First-principles data

Crystal & Space group & System & Method & Remark & Result \\
\hline
InScN2 & P3m1, trigonal & - & GW (G₀W₀@PBE) & - & calculated smallest direct gap 1.978 eV \\
Pd3CoSi4 & Pm, monoclinic & under biaxial strain of +2.4% in the (001) plane & PBEsol & - & unit cell dimension a 5.599 Å; cell parameter along the b axis 3.421 Å; lattice parameter c 5.862 Å; mass per unit volume 7.255 g/cm³; ⟨dNN⟩ 2.357 Å; minimum distance from Si to its nearest neighbors 2.308 Å \\
SrCaO4 & C2/m, monoclinic & - & PBEsol+D3 & doubtful & average electron effective mass 1.36 m₀ \\
Ti2ZrHfS8 & P2/m, monoclinic & - & PBE+D3(BJ) & - & heat of formation -1.52 eV per atom \\